Calculated properties

TASK on r2SCAN geometries predicts that bulk ZnSe (F-43m) in which 1.56% of the selenium sites are occupied by bromine (impurity density 3.4×10²⁰ cm⁻³) (periodic array of neutral dopants, at the undoped r2SCAN lattice, no spin-orbit coupling) (remark: not checked against measurements) has a dopant scattering potential for electrons (rms matrix element times cell volume, between states 0.48 Å⁻¹ apart and 0.94 eV from the band edge) of 70 eV Å³.
vdW-DF2 gives TMGa on the bare RuO<sub>2</sub>(110) surface (coverage 0.85 per nm², reacted: split into GaC2H6 (on O and Ru) and CH3 (on O), 1 Ga-C bond opened) (remark: the same calculation in r2SCAN+rVV10 missed its lab check; other products may be lower) a reactive adsorption energy from the gas (negative if exothermic) of -2.47 eV.
r2SCAN+rVV10//rev-vdW-DF2 predicts that adsorbed CH<sub>3</sub>CH<sub>2</sub>I on a molybdenum (110) surface already covered with 1.7 ethylbenzene molecules per square nanometer (1.75 nm² cell, PhEt: ethylbenzene) (remark: the same calculation in rev-vdW-DF2 missed its lab check on clean surfaces; the search may have missed a lower arrangement of the layer) has an adsorption energy (negative if bound) of -1.39 eV.
HSE06 on r2SCAN geometries gives a Zn atom (bonded to 4 O; to 5 O without the defect; 3.72 Å from the defect) at an O vacancy holding two H (charge 0; as two H on metals; the missing O was bonded to 4 Zn; nearest metals Zn at 1.9 Å, Zn at 1.9 Å, Zn at 1.9 Å, Zn at 2.2 Å and Ga at 3.5 Å) in amorphous indium gallium zinc oxide with an atomic ratio of In:Ga:Zn = 5:1:6 (remark: such values missed their lab check; a learned potential made the glass) a quadrupole coupling C_Q of ⁶⁷Zn of -15.3 MHz.
LAK on r2SCAN geometries predicts that an O atom (bonded to 2 In and 1 Ga; 3.90 Å from the defect) at interstitial H (charge -1; as H on metal; nearest metals In at 1.8 Å, Zn at 2.5 Å, Ga at 2.9 Å, In at 3.1 Å and Ga at 3.1 Å) in amorphous InGaZnO<sub>4</sub> generated with a cooling rate of 3 K/ps (remark: such values missed their lab check; a learned potential made the glass; usually not the lowest form at this charge; includes a lasting rearrangement of the glass) has a quadrupole coupling C_Q of ¹⁷O of 3.75 MHz.
RPBE gives the La adatom on Si-terminated ThSi2-type LaSi2(101) (top atoms shifted to the lowest form found in the cut's own cell) (remark: not checked against measurements; its lowest form is La on Si's site plus Si adatom; this form of the face wouldn't be stable in equilibrium) an effective formation energy (against the bulk, stoichiometric crystal at 300 °C) of 1.18 eV.
ωB97M-V//ωB97X-D3(BJ) gives the reaction of WOCl<sub>4</sub> with HBr to form WOBrCl<sub>3</sub> and HCl in the gas phase a Eckart tunneling factor at the highest transition state (100 °C) of 1.1, a Eckart tunneling factor at the highest transition state (200 °C) of 1, a Eckart tunneling factor at the highest transition state (300 °C) of 1 and a Eckart tunneling factor at the highest transition state (400 °C) of 1.
HSE06 on r2SCAN geometries predicts that 3C-SiC (F-43m) with Se on 6.25% of the C sites (3.0×10²¹ cm⁻³) (periodic array of neutral dopants, at the undoped r2SCAN lattice, no spin-orbit coupling) (remark: this method missed its lab check; the Fermi level is uncertain) has a Fermi level above the valence band edge of 3.119 eV.
ωB97X-D3(BJ) gives the reactant complex of the gas-phase protolysis Ta(N(CH3)2)5 + CH3CH(CH3)OH → Ta(CH3CH(CH3)O)(N(CH3)2)4 + HN(CH3)2 (singlet) a H-N distance (bond that the reaction forms) of 2.31 Å and a H-N Mayer bond order (bond that the reaction forms) of 0.00.
a mean-field microkinetic model on optB88-vdW//rev-vdW-DF2 (worse than guessing on published processes) gives Cu on Cu(111) by thermal ALD, Cu(P(CH<sub>3</sub>)<sub>3</sub>)Cp/CH<sub>3</sub>CH<sub>2</sub>OH (doses: 10 Pa for 2 s then 100 Pa for 10 s, with 5 s purges) (remark: this model missed its lab check; the precursor already loosens a ligand as it lands; the model has no sink for the precursor's carbon, so any that stays limits growth; no growth of Cu; that may be false, as this functional puts deposition too far uphill) a net Cu growth per cycle (100 °C) of 0.00 atoms/nm² and a net Cu growth per cycle (200 °C) of 0.00 atoms/nm².
HSE06 on r2SCAN geometries gives an O atom (bonded to 2 In and 1 Zn; to 3 In and 1 Zn without the defect; 3.12 Å from the defect) at interstitial H (charge +1; as a hydroxyl; nearest metals In at 2.5 Å, In at 2.6 Å, Zn at 2.7 Å, In at 2.8 Å and Zn at 2.9 Å) in In-Zn-O in the amorphous phase (In:Zn at. ratio 2:1) (remark: such values missed their lab check; a learned potential made the glass) a quadrupole coupling C_Q of ¹⁷O of 2.94 MHz.
r2SCAN ΔSCF on r2SCAN+rVV10 geometries gives a C atom (in a molecule with no bond to the surface; bonded to H, 2 C and Ru; C-C 1.44 to 1.52 Å, C-Ru 2.15 Å; one of 4 alike) of intact adsorbed (benzene)(1,3-cyclohexadiene)ruthenium on non-crystalline Al<sub>2</sub>O<sub>3</sub> carrying 7.2 OH per nm² of surface (coverage 0.90 per nm²) (remark: not checked against measurements; one small patch, and a learned potential made the glass; the surface is metastable, as it has a lower form) a core-level C 1s binding-energy shift (relative to C bonded to H, 2 C and Ru in gaseous Ru(C6H6)(chd), a mean over 4 such atoms) of -0.82 eV, an initial-state part of the C 1s shift (relative to C bonded to H, 2 C and Ru in gaseous Ru(C6H6)(chd), a mean over 4 such atoms) of 0.08 eV and a final-state (screening) part of the C 1s shift (relative to C bonded to H, 2 C and Ru in gaseous Ru(C6H6)(chd), a mean over 4 such atoms) of -0.90 eV.